First-principles data

A P-for-B substitution (site 2 of 3) in Mg₂Al₃B₁₀ [No. 191] (doped with 10% phosphorus) was studied in DFT-r2SCAN, where its density of states within about 0.4 eV of the Fermi level equals 0.113 states/eV per atom.

Within vdW-DF, a neutral Y-on-Au antisite (next to 6 Au and 8 Y) in Y4Au5In [P4/mmm] (40-atom cell) (remark: doubtful: the average over energy may be far from the value at the Fermi level itself, and can even change the other way) is found to have a density of states within about 0.4 eV of the Fermi level of 0.710 states/eV per atom.

Within DFT-PBEsol, TaTi₃Cu₃ [No. 183] is found to have a density of states within about 0.4 eV of the Fermi level of 1.179 states/eV per atom, a shear modulus (Hill average) of 60.51 GPa, a Young's modulus (Hill average) of 160.6 GPa, a highest zone-centre vibration of the computed cell of 325.4 cm⁻¹, an energy of mixing from Ta4Cu3 and Ti4Cu3 in the P6/mmm structure of 13.35 meV/atom and a Poisson's ratio (Hill average) of 0.327.

Within DFT-r2SCAN, a Zn-for-Si substitution in CaCo₂SiGe [No. 107] (1 out of 5) is found to have a density of states within about 0.4 eV of the Fermi level of 0.475 states/eV per atom.

Within DFT-r2SCAN, a neutral Al-on-Ti antisite in Mg2Ti3AlS8 [R-3m] (28-atom cell) is found to have a density of states within about 0.4 eV of the Fermi level of 0.298 states/eV per atom, a spin polarisation near the Fermi level of 96.23 %, a net spin moment of the cell of 5 μB and a largest spin moment on one atom of 0.867 μB.

A Ge-for-Si substitution (site 4 of 4) in ZrTiPd₂Si₄ [No. 6] (doped with 6.25% germanium) was studied in DFT-PBEsol, where its density of states within about 0.4 eV of the Fermi level equals 0.449 states/eV per atom.

A Ni-for-Ti substitution in 1T-TiS₂ (1 out of 9) was studied in rVV10, where its density of states within about 0.4 eV of the Fermi level equals 0.314 states/eV per atom.

The neutral Sn self-interstitial in Au₃In₄Sn₂ [No. 164] (supercell of 36 atoms) was studied in HSEsol, where its density of states within about 0.4 eV of the Fermi level equals 0.308 states/eV per atom.

Within OFR2, a Co-for-Ge substitution in A15 Cr₃Ge (1 out of 8) is found to have a density of states within about 0.4 eV of the Fermi level of 0.832 states/eV per atom.

Within DFT-PBEsol, a neutral vacancy on the Ge sublattice (next to 2 Ta and 8 Ti) in Ti₄TaGe₃ [No. 140] (supercell of 32 atoms) is found to have a density of states within about 0.4 eV of the Fermi level of 0.920 states/eV per atom.

La substituting for Ca in Ca2Rh4InGa3 [C222] (1 in 6) was studied in mBEEF, where its density of states within about 0.4 eV of the Fermi level equals 0.405 states/eV per atom.

TaCr₂ [No. 227] was studied in DFT-HSE06, where its density of states within about 0.4 eV of the Fermi level equals 0.600 states/eV per atom.

La₂Pt₄PdGa₃ [No. 21] was studied in HSE12, where its density of states within about 0.4 eV of the Fermi level equals 0.336 states/eV per atom.

A neutral N-on-Si antisite defect in Ti₂SiN [No. 194] (supercell of 32 atoms) was studied in DFT-r2SCAN, where its density of states within about 0.4 eV of the Fermi level equals 0.424 states/eV per atom.

Within DFT-HSE06, P substituting for C in Hf2PbC [P63/mmc] (1 in 8) is found to have a density of states within about 0.4 eV of the Fermi level of 0.340 states/eV per atom.

MgMoF6 [R-3] was studied in MGGAC, where its density of states within about 0.4 eV of the Fermi level equals 0.504 states/eV per atom, its spin polarisation near the Fermi level equals 100 % and its largest spin moment on one atom equals 1.768 μB.

CrRh₂Ni₅ [No. 55] was studied in HSEsol, where its density of states within about 0.4 eV of the Fermi level equals 0.810 states/eV per atom.

YRh₃B₂ [No. 191] was studied in vdW-DF, where its density of states within about 0.4 eV of the Fermi level equals 0.389 states/eV per atom.

Within DFT (LDA), a neutral vacancy on the Si sublattice (site 1 of 4) in Ti₅Nb₅Si₆ [No. 8] (supercell of 48 atoms) is found to have a density of states within about 0.4 eV of the Fermi level of 0.815 states/eV per atom.

Within DFT-HSE06, a neutral Co-on-Pt antisite defect in FeCo₃PtNi₃ [No. 166] (supercell of 32 atoms) is found to have a density of states within about 0.4 eV of the Fermi level of 0.260 states/eV per atom, a spin polarisation near the Fermi level of -29.07 %, a net spin moment of the cell of 50.89 μB and a largest spin moment on one atom of 3.391 μB.

A Hf-for-Sc substitution (3-fold site) in Sc₃P [No. 62] (1 out of 24) was studied in r2SCAN+D3(BJ)-ATM, where its density of states within about 0.4 eV of the Fermi level equals 0.877 states/eV per atom.

Ca₂Zn₂Bi₃ [No. 2] was studied in N12, where its density of states within about 0.4 eV of the Fermi level equals 0.225 states/eV per atom.

Within BEEF-vdW, a Zr-for-Sr substitution (next to 7 Zn) in ordered SrMg₀.₂₅Zn₀.₇₅ [No. 25] (1 out of 16) is found to have a density of states within about 0.4 eV of the Fermi level of 0.941 states/eV per atom.

Within DFT-PBEsol, N substituting for As in rock-salt InAs [Fm-3m] (1 in 16) is found to have a density of states within about 0.4 eV of the Fermi level of 0.451 states/eV per atom.